Formula, Space group, System, Functional, Magnetic moment [μB per atom]
rutile vanadium dioxide, "P4_2/mnm, No. 136", P21/c before relaxation, DFT (PBE), 0.33